Calculated properties

1. α-cristobalite SiO2(101) with 4.9 single silanols per nm², reaction O-InMe2* + H2O + H2O → O-InMe(OH)* + CH4 + H2O (co-reactant's ligand exchange; following O-H* + InMe3 → O-InMe2* + CH4; the grafted In is bonded to one O and one OH of the surface), 1.63 nm² cell: rev-vdW-DF2//r2SCAN+rVV10 (remark: not checked against measurements) coadsorption energy of the two molecules prior to reaction (negative when bound) -1.22 eV, E_rxn (separated products vs. separated reactants) -0.71 eV, energy of reaction from isolated reactants to isolated products, at the best site identified -0.89 eV, ΔE_rxn from the separated reactants to the adsorbed products, prior to desorption -1.83 eV, E_des (both gaseous products together) 1.12 eV